DFT results

When HfZrAu2 (space group P4mm) is calculated with DFT (LDA), the mean atomic volume is 18.4 Å³/atom.

We ran r2SCAN+SOC on CsPbBr2Cl (space group Cmc21) and found that its formation energy from the elements is -1.60 eV/atom.

When Ca2IrSi (space group Amm2) is calculated with LDA (VWN), the density of states within about 0.2 eV of the Fermi energy is 0.503 states/eV per atom and the mean Fermi speed is 3.962 10⁵ m/s.

We ran r2SCAN+D3(BJ) on YScZn2 (space group #123) and found that its mean atomic volume is 20.1 Å³/atom.

We ran sX-LDA on B2CSe (space group I-42d) and found that its calculated smallest direct gap is 1.284 eV.

We ran DFT-PBEsol on Mg3HgSe4 (space group #215) (under biaxial strain of +2.4% in the (111) plane, other dimensions fixed) and found that its calculated smallest direct gap is 1.118 eV.

When Sc3Sb2Se (space group #164) is calculated with DFT-PBEsol, the formation energy from the elements is -1.22 eV/atom.

When bromellite (BeO) (ε_[1-100] = +3.6%, uniaxial) is calculated with Tersoff (force field), the E_strained − E_unstrained is 12.71 meV/atom and the uniaxial stress (tension positive) is 15.14 GPa.